Simulation summary

Calculations on a substitutional beryllium impurity in Si (silicon) (charge -1, spin 1/2, about C3v symmetry, nucleus: Si with 3 Si at 2.36 Å and 1 Be at 2.37 Å, with the most spin) with DD-PBE0 on HSE06 geometries (remark: probably depends on the cell's size) yield a net spin on the atom (in its Voronoi cell) of 0.155 electrons.